Simulation summary

rev-vdW-DF2 on r2SCAN+rVV10 geometries run on a-La₂Hf₂O₇, reaction Hf-O + H2 → Hf-H + H-O of one molecule with one Hf-O bond, at one 1.98 Å bond picked for a low transition state, with the attacked Hf bonded to 6 O, and the leaving O to 1 Hf and 2 La at angles of 106° and 128° to the bond (remark: not checked against measurements; a learned potential made the glass; the search is unsure in glasses with a metal; the energy may include a settling of the glass) finished: pre-reactive complex energy relative to the separated reactants (free molecule and empty glass) = 0.28 eV
harmonic transition-state theory on optB88-vdW//rev-vdW-DF2 run on Al(CH₃)* + H* → Al* + CH₄* on Al/Ru-terminated RuAl(110) (remark: the same calculation in rev-vdW-DF2 missed its lab check on barriers) finished: base-10 logarithm of the per-site forward rate constant in s⁻¹ at 200 °C and unit coverages = -5.8, base-10 logarithm of the per-site forward rate constant in s⁻¹ at 300 °C and unit coverages = -2.6, base-10 logarithm of the per-site forward rate constant in s⁻¹ at 400 °C and unit coverages = -0.3, base-10 logarithm of the per-site reverse rate constant in s⁻¹ at 300 °C and unit coverages = 1.3
optB88-vdW//rev-vdW-DF2 run on Rh(C2H4) adsorbed on Al/Rh-terminated RhAl(110) precovered with 11.9 Al per nm², 1.01 nm² cell (remark: the same calculation in rev-vdW-DF2 missed its lab check on clean surfaces) finished: formation energy relative to Rh(s), CH₄(g) and H₂(g) = 0.07 eV, ΔE_ads relative to the clean surface (positive = weaker adsorption) = -1.82 eV
LAK with a full core hole on r2SCAN geometries run on amorphous mixed oxide of indium, gallium and zinc in the atomic proportions 1:3:6, O atom (neighbours Zn at 1.91 Å (which has 4 O), In at 2.09 Å (5 O), In at 2.10 Å (5 O); 1.72 Å from the defect) at an O vacancy (charge +2; the missing O was bonded to 3 In and 1 Zn; nearest metals Zn at 2.4 Å, In at 2.4 Å, In at 2.5 Å, In at 2.7 Å and In at 2.9 Å), 1 eV broadening, energy scale calibrated to ZnO's measured peak (remark: such values missed their lab check; a learned potential made the glass; includes a lasting rearrangement of the glass) finished: leading-edge position of the O K-edge XAS at σ_abs = 0.25 Mb = 531.17 eV, normalized first moment of the O K-edge XAS spectrum over 528–548 eV = 538.45 eV, location of the 1st of 2 maxima in the O K-edge absorption cross-section = 533.2 eV, E_peak (O K-edge XAS, 2nd of 2 peaks) = 541.1 eV
HSE06 on r2SCAN geometries run on amorphous mixed oxide of indium, gallium and zinc in the atomic proportions 1:1:2, O atom (bonded to 1 In and 2 Zn at 1.94 to 2.09 Å), defect-free, quenched sample 7 (remark: such values missed their lab check; a learned potential made the glass; the sign means little, as η is near 1) finished: ¹⁷O quadrupolar coupling constant C_Q = 4.52 MHz
transition-state theory on rev-vdW-DF2//r2SCAN+rVV10 run on β-phase Si₃N₄(0001) at coverages of 6.0 NH₂ nm⁻² and 6.0 NH nm⁻², reaction N-SiH2(NEt2)* + N2H4 → N-SiH2(NHNH2)* + HNEt2 (co-reactant's ligand exchange; following N-H* + SiH2(NEt2)2 → N-SiH2(NEt2)* + HNEt2; the grafted Si is bonded to one NH of the surface), 1.50 nm² cell (remark: r2SCAN+rVV10 missed its lab check on barriers) finished: log10 of the gas-surface reaction rate per available site (s⁻¹) at a reactant partial pressure of 1 Torr and 100 °C = -10.3, log10 of the gas-surface reaction rate per available site (s⁻¹) at a reactant partial pressure of 1 Torr and 200 °C = -7.8, log10 of the gas-surface reaction rate per available site (s⁻¹) at a reactant partial pressure of 1 Torr and 300 °C = -6.1, log10 of the gas-surface reaction rate per available site (s⁻¹) at a reactant partial pressure of 1 Torr and 400 °C = -4.9, log_10 k(100 °C) for barrier crossing by the adsorbed reactant (k in s⁻¹) = -4.4, log_10 k(200 °C) for barrier crossing by the adsorbed reactant (k in s⁻¹) = -0.9
HSE run on wurtzite aluminum nitride, O_{N}–O_{N} pair, charge -1, spin 1/2, about C1 symmetry, nucleus: Al with 1 O at 1.80 Å, 2 N at 1.90 to 1.91 Å and 1 Al at 2.54 Å, 2.9 Å from the atom with the most spin (remark: this charge is never the stable one) finished: ²⁷Al CQ = -3.46 MHz, η = 0.34, atomic spin population (Voronoi partitioning) = 0.162 electrons, l = 0 projected spin population in the atom's PAW sphere = 0.021 electrons, p-projected spin magnetization within the atom's PAW sphere = 0.045 electrons, d-projected spin magnetization within the atom's PAW sphere = 0.008 electrons
harmonic transition-state theory on RPBE//rev-vdW-DF2 run on cleavage of Si₂H₆* into SiH₃SiH₂* and H* on CoSi(100) with Co/Si termination and 1.9 preadsorbed Cp per nm², 1.56 nm² cell finished: base-10 logarithm of the per-site reverse rate constant in s⁻¹ at 300 °C and unit coverages = 7.8, log10(sr) at 300 °C, with sr the reactive sticking coefficient without blocking by the layer = 0.0
GGA-PBEsol run on ruthenium metal (P6₃/mmc), adsorbed atomic S on the (0001) surface, unreconstructed, with the B step (close-packed, with a triangular microfacet), on the vicinal (01-19) surface with terraces 10.5 Å wide on average, between A and B steps in turn, one S per 8.1 Å of step (remark: the same calculation in r2SCAN+rVV10 missed its lab check) finished: energetic preference for the best step site over the best terrace site (positive for accumulation at steps) = 0.09 eV, step energy change Δβ per unit length (S moved from terrace to step) = -11 meV/Å, base-10 logarithm of the occupation of the most favourable step site relative to the most favourable terrace site (dilute Boltzmann approximation, 25 °C) = 1.6, base-10 logarithm of the occupation of the most favourable step site relative to the most favourable terrace site (dilute Boltzmann approximation, 200 °C) = 1.0, base-10 logarithm of the occupation of the most favourable step site relative to the most favourable terrace site (dilute Boltzmann approximation, 400 °C) = 0.7
HSE06 on r2SCAN geometries run on amorphous In-Ga-O with In:Ga = 2:1, Ga atom (bonded to 5 O at 1.86 to 2.01 Å), defect-free, quenched sample 8 (remark: such values missed their lab check; a learned potential made the glass) finished: ⁷¹Ga NMR quadrupolar coupling parameter C_Q = -10.0 MHz
rev-vdW-DF2 run on sublimation 1/2 La2(OtBu)2(C5H5)4(s) → LaC14H19O(g), molecular crystal, space group P21/c, 2 formula units per primitive cell, hypothetical packing copied from the Er analogue (remark: this method missed its lab check on differences between like compounds; this functional's sublimation energies depend on the pseudopotentials) finished: sublimation energy at 0 K without ZPE = 184.8 kJ/mol, molar enthalpy of sublimation at T = 298 K = 177.2 kJ/mol
r²SCAN run on ordered In₀.₅Al₀.₅P (P-4m2), Sb_{P} center finished: unpaired electron count at charge +1 = 1, unpaired electron count at charge 0 = 0.0, on-site magnetic moment of Sb in the +1 charge state, integrated over the PAW sphere = 0.17 μ_B